Computed values

Formula	System	Method	Remark	log10 of the net rate per site in s⁻¹ at 150 °C, ignoring competing reactions	log10 of the net rate per site in s⁻¹ at 250 °C, ignoring competing reactions	log10 of the net rate per site in s⁻¹ at 350 °C, ignoring competing reactions
a-SiO2 with an OH site density of 4.1 sites/nm²	reaction [C8H17O3P]H* + Ru(EtCp)2 → [C8H17O3P]Ru(EtCp)* + EtCpH (Ru(EtCp)2 = bis(ethylcyclopentadienyl)ruthenium) at a full inhibitor layer of octylphosphonic acid (bound by OctPO3H2 + OH* → PC8H18O3* + H2O; 4.1 per nm²), 1.45 nm² surface unit cell, gas-phase pressure of 10 Pa	transition-state theory on rev-vdW-DF2//r2SCAN+rVV10	not checked against measurements; from a constrained structure, not a true saddle; one patch of a glass that a learned potential made; the final products' energy is unknown; the slab has a lower form; with estimated vibrations	-64.6	-52.9	-44.9
clean (111) surface of copper	reaction NiCp2 → C10H9Ni* + H* (by C-H scission; NiCp2 = bis(cyclopentadienyl)nickel) at a full inhibitor layer of aniline (bound by aniline → C6H6N* + ½ H2; 5.4 per nm²), 1.48 nm² surface unit cell, gas-phase pressure of 10 Pa	transition-state theory on optB88-vdW//r2SCAN+rVV10	not checked against measurements; a surface atom is drawn up, over an unknown barrier; from a constrained structure, not a true saddle; its electronic state is in doubt; the final products' energy is unknown; with estimated vibrations	-27.6	-22.3	-18.6